| compound | symmetry | functional | atomic volume [A^3/atom] |
|---|---|---|---|
| Ti2ZrHfO8 | C222, orthorhombic | MACE-MPA-0 (machine-learned potential) | 13.2 |